DFT results

| formula | space group | case | theory | remark | result |
|---|---|---|---|---|---|
| gaseous HfF(OH)2 | - | name: fluorodihydroxohafnium | PBE0-D3(BJ)//ωB97X-D3(BJ) | not checked against measurements | first vertical ionization energy 7.24 eV; adiabatic ionization potential 6.91 eV; E(neutral) − E(anion) with both at the neutral equilibrium geometry 0.50 eV; adiabatic electron affinity (AEA) 0.63 eV; VDE of the anion 1.11 eV |
| decomposition of surface-bound NH2NH to surface-bound NHNH and H on Ru(0001) with 9.8 coadsorbed F atoms per nm² | - | in-plane cell area 1.02 nm² | rev-vdW-DF2 | not checked against measurements | Δ_rE for separately adsorbed species 0.96 eV |
| AlMe2Cl adsorbed on Mo(110), with half a layer of O in threefold hollows (2×1) | - | coverage 0.89 per nm², reacted: split into AlCH3Cl (on Mo and O) and CH3 (on Mo), 1 Al-C bond opened | r2SCAN+rVV10 | not checked against measurements; counts from the monomer, though the vapour can be largely dimers; other products may be lower | adsorption energy with surface reaction, referenced to the gas-phase molecule (exothermic negative) -2.75 eV |
| monoclinic HfO2(-111) hydroxylated to 2.3 bridged and 2.3 terminal OH groups/nm² | - | Ru atom (in C7H9Ru; bonded to 5 C, and to 3 O and Hf of the surface) of the adsorbed product of the step O-H* + Ru(EtCp)2 → O-Ru(EtCp)* + EtCpH, θ = 0.76 nm⁻² | HSE06 ΔSCF on r2SCAN+rVV10 geometries | not checked against measurements; the product may have lower forms; less sure for a transition metal in a compound | core-level Ru 3d5/2 binding-energy shift (relative to Ru bonded to 10 C in gaseous Ru(EtCp)2) 0.38 eV |
| CH3C(CH3)N adsorbed on Si-terminated TaSi2(10-12) | - | - | optB88-vdW//rev-vdW-DF2 | the same calculation in rev-vdW-DF2 missed its lab check | formation energy referenced to gas-phase CH4, NH3 and H2 1.34 eV |
| cubic boron monoarsenide | #216 | germanium-for-boron substitution (Ge_B), q = +1, n_def = 1 × 10²⁰ cm⁻³, no scattering by free carriers | r2SCAN + T-matrix and Boltzmann transport | this method missed its lab check on dopants that give free carriers | relative lowering of the 300 K lattice thermal conductivity 87 %; 300 K thermal resistivity rise due to defects 4.5 m K/kW |
| reduced-density amorphous InGaZnO4 (ρ = 5.53 g cm⁻³) | - | O atom (neighbours Ga at 1.82 Å (which has 3 O), Zn at 1.91 Å (4 O), Zn at 1.91 Å (4 O); 3.28 Å from the defect) at an O vacancy (charge +1; the missing O was bonded to 1 Ga and 2 Zn; nearest metals Ga at 1.8 Å, Zn at 1.9 Å, Zn at 2.2 Å, Zn at 3.2 Å and Zn at 3.5 Å) | DFT (r2SCAN) | a learned potential made the glass; this form is never the stable one in HSE06 | atomic s spin population ρ_s in the PAW sphere 0.008 electrons; atomic p spin population (PAW sphere) 0.060 electrons |
| amorphous SiO2 with 4.1 OH groups/nm² | - | O atom (in C3H8ClOSi; bonded to H and Si; donating an H bond to O) of the adsorbed product of the step O-Si(nPr)Cl2* + H2O → O-Si(nPr)Cl(OH)* + HCl (earlier: Si(nPr)Cl3 binds at O-H and loses Cl as HCl), θ = 0.69 nm⁻² | r2SCAN ΔSCF on r2SCAN+rVV10 geometries | its lab check passed, but had no case like this; one small patch, and a learned potential made the glass; the surface is metastable, as it has a lower form; the product may have lower forms | E_B(O 1s) (adsorbate-free surface E_vac = 0, calibrated to one experimental line) 538.20 eV; O 1s chemical shift referenced to the substrate's own O 1s line -0.01 eV; initial-state O 1s chemical shift referenced to the substrate signal -0.41 eV; final-state (screening) contribution to the O 1s binding energy shift from the substrate line 0.40 eV |
| In-Ga-O in the amorphous phase (In:Ga at. ratio 2:1) | - | O atom (bonded to 2 In and 1 Ga; 2.83 Å from the defect) (the lower in coupling of 2 such) at an O vacancy (charge 0; the missing O was bonded to 3 In and 1 Ga; nearest metals In at 1.7 Å, In at 2.0 Å, Ga at 2.2 Å, In at 2.7 Å and Ga at 3.3 Å) | LAK on r2SCAN geometries | such values missed their lab check; a learned potential made the glass; includes a lasting rearrangement of the glass | C_Q (e²qQ/h) of ¹⁷O 4.20 MHz |
| reaction AlCpI2* → AlI2* + (Cp)* on Al/Rh-terminated RhAl(110) | - | - | harmonic transition-state theory on optB88-vdW//rev-vdW-DF2 | the same calculation in rev-vdW-DF2 missed its lab check on barriers; close to its periodic image, so may depend on the cell's size; the barrier may be far too high, as the path may not begin at the reactant's lowest pose; only an estimate, as no saddle converged | base-10 logarithm of the forward reaction rate constant in s⁻¹ at 200 °C 2.9; base-10 logarithm of the forward reaction rate constant in s⁻¹ at 300 °C 5.0; base-10 logarithm of the forward reaction rate constant in s⁻¹ at 400 °C 6.4; reactive sticking coefficient at 300 °C (log10) 0.0 |
| quartz-type germanium(IV) oxide | - | aluminum-for-germanium substitution (Al_Ge), most favourable atomic arrangement for each defect charge | DD-r2SCAN | not checked against measurements | transition level ε(+/0) measured from the VBM 1.82 eV; ∂(ε(+1/0) − E_VBM)/∂P 3 meV/GPa; pressure derivative of the (+1/0) level depth below the conduction-band minimum 45 meV/GPa |
| In-Zn-O in the amorphous phase (In:Zn at. ratio 1:3) | - | O atom (bonded to 1 In and 3 Zn; 3.07 Å from the defect) at an O vacancy holding one H (charge +1; as H on metal; the missing O was bonded to 1 In and 3 Zn; nearest metals Zn at 1.7 Å, In at 2.1 Å, Zn at 2.2 Å, Zn at 2.5 Å and Zn at 3.1 Å) | LAK on r2SCAN geometries | such values missed their lab check; a learned potential made the glass | C_Q (e²qQ/h) of ¹⁷O 1.75 MHz |
| individual Mo atom on the (10-10) surface of Co | - | - | r2SCAN+rVV10 | this method missed its lab check on metal adatoms; functionals disagree on its spin | atomic adsorption energy with respect to the isolated atom (negative means binding) -3.614 eV |
| the aqueous conversion of [Pb(C3H4N2)(H2O)3]²⁺ (distorted seesaw, singlet, ligand bound by 1 ring N, protonated at ring N) to [Pb(C3H4N2)(H2O)5]²⁺ (pentagonal pyramidal, singlet, ligand bound by 1 ring N, protonated at ring N) | - | balanced by liquid water; ligand, in any protonation state: imidazole | LC-ωPBE-D3(BJ)/SMD//B3LYP-D4 with no outer waters | not checked against measurements | ΔG⦵ at 25 °C 21.2 kJ/mol |
| fluorinated (10-10)-oriented wurtzite ZnO, fluorine areal density 11.9×10¹⁴ cm⁻² | - | ligand transfer F* + GeCl4 → Cl* + GeFCl3, which hands Cl to a top Zn atom (originally bonded to 4 F and 1 O), surface area of 1.34 nm² per cell | r2SCAN+rVV10 | the surface is metastable, as it has a lower form | interatomic Cl-Zn distance in the activated complex (bond made by the reaction) 2.47 Å; interatomic Ge-F distance in the activated complex (bond made by the reaction) 2.09 Å; interatomic Ge-Cl distance in the activated complex (bond cleaved by the reaction) 2.26 Å; interatomic F-Zn distance in the activated complex (bond cleaved by the reaction) 2.55 Å; lower bound for the TS imaginary mode (magnitude) 37 1/cm |
| pristine NiSi(010) in the Pnma setting with b as the smallest lattice parameter | - | surface Si atom (bonded to 4 Ni and Si, and to Cl of the adsorbate; 0.1 Å above the adsorbate-free surface's top heavy atom; one of 3 alike) beside reacted MoCl5 (split into Cl4Mo (on Ni and Si) and Cl (on Si)), θ = 0.89 nm⁻² | PBEsol ΔSCF on r2SCAN+rVV10 geometries | its lab check passed, but had no case like this; the thin slab distorts; the surface is metastable, as it has a lower form; other products may be lower | E_B(Si 2p3/2) (E_F = 0, calibrated to one experimental line) 99.97 eV; Si 2p3/2 chemical shift referenced to the substrate's own Si 2p3/2 line 0.20 eV |